Simulation summary

* GaAlSe3 (#9): r2SCAN+rVV10 and r2SCAN single-crystal elastic constant C11 75.6 GPa, single-crystal elastic constant C12 22.7 GPa, single-crystal elastic constant C13 16.3 GPa, single-crystal elastic constant C22 66.0 GPa, single-crystal elastic constant C23 15.0 GPa, single-crystal elastic constant C33 98.2 GPa
* Sb2TeSe2 (#160): r2SCAN+rVV10 and r2SCAN single-crystal elastic constant C11 86.9 GPa, single-crystal elastic constant C12 24.4 GPa, single-crystal elastic constant C13 19.2 GPa, single-crystal elastic constant C33 36.0 GPa, single-crystal elastic constant C44 17.6 GPa, single-crystal elastic constant C14 -9.1 GPa
* Zn3MnSe4 (#121): r2SCAN and PBEsol+U single-crystal elastic constant C11 82.5 GPa, single-crystal elastic constant C12 51.5 GPa, single-crystal elastic constant C13 51.6 GPa, single-crystal elastic constant C33 82.7 GPa, single-crystal elastic constant C44 34.2 GPa, single-crystal elastic constant C66 34.2 GPa
* ZnIn2GeN4 (#121): r²SCAN single-crystal elastic constant C11 214 GPa, single-crystal elastic constant C12 126 GPa, single-crystal elastic constant C13 133 GPa, single-crystal elastic constant C33 215 GPa, single-crystal elastic constant C44 104 GPa, single-crystal elastic constant C66 101 GPa
* BaGa2As2O7 (#155): r²SCAN single-crystal elastic constant C11 124 GPa, single-crystal elastic constant C12 64.2 GPa, single-crystal elastic constant C13 39.2 GPa, single-crystal elastic constant C33 83.9 GPa, single-crystal elastic constant C44 11.6 GPa, single-crystal elastic constant C14 5.6 GPa
* MgTe (magnesium telluride) (#160): r2SCAN+rVV10 and r2SCAN single-crystal elastic constant C11 57.4 GPa, single-crystal elastic constant C12 31.9 GPa, single-crystal elastic constant C13 26.5 GPa, single-crystal elastic constant C33 62.8 GPa, single-crystal elastic constant C44 11.1 GPa, single-crystal elastic constant C14 1.7 GPa
* NaAg(NO2)2 (silver sodium nitrite) (#43): r²SCAN single-crystal elastic constant C44 10.2 GPa, single-crystal elastic constant C55 4.2 GPa, single-crystal elastic constant C66 12.4 GPa
* alpha-cuprous aluminum tetrachloride: r²SCAN single-crystal elastic constant C11 20.9 GPa, single-crystal elastic constant C12 6.5 GPa, single-crystal elastic constant C13 14.8 GPa, single-crystal elastic constant C33 29.8 GPa, single-crystal elastic constant C44 12.9 GPa, single-crystal elastic constant C66 5.8 GPa
* CdBe2Se3 (#43): r²SCAN single-crystal elastic constant C11 120 GPa, single-crystal elastic constant C12 31.9 GPa, single-crystal elastic constant C13 51.7 GPa, single-crystal elastic constant C22 125 GPa, single-crystal elastic constant C23 51.2 GPa, single-crystal elastic constant C33 94.0 GPa
* tetragonal spinel LiZnNbO4 (P4322): r²SCAN single-crystal elastic constant C11 213 GPa, single-crystal elastic constant C12 66.5 GPa, single-crystal elastic constant C13 102 GPa, single-crystal elastic constant C33 164 GPa, single-crystal elastic constant C44 73.8 GPa, single-crystal elastic constant C66 29.4 GPa
* Ba2ScAlS5 (#36): r2SCAN+rVV10 and r2SCAN single-crystal elastic constant C44 20.4 GPa, single-crystal elastic constant C55 41.1 GPa, single-crystal elastic constant C66 33.9 GPa
* Cd3Se2S (#9): r2SCAN+rVV10 and r2SCAN single-crystal elastic constant C46 -6.8 GPa
* AgMgGaTe3 (Cm): r2SCAN+rVV10 and r2SCAN single-crystal elastic constant C46 -4.8 GPa
* rhabdophane-type neodymium phosphate: r²SCAN single-crystal elastic constant C11 176 GPa, single-crystal elastic constant C12 63.0 GPa, single-crystal elastic constant C13 59.7 GPa, single-crystal elastic constant C33 252 GPa, single-crystal elastic constant C44 42.9 GPa
* Na2MgSiO4 (#7): r²SCAN single-crystal elastic constant C44 51.0 GPa, single-crystal elastic constant C55 52.9 GPa, single-crystal elastic constant C66 28.5 GPa, single-crystal elastic constant C15 -0.1 GPa, single-crystal elastic constant C25 -2.0 GPa, single-crystal elastic constant C35 1.0 GPa
* Cu2ZnSnS4 (CZTS) (#82): r²SCAN single-crystal elastic constant C16 -0.2 GPa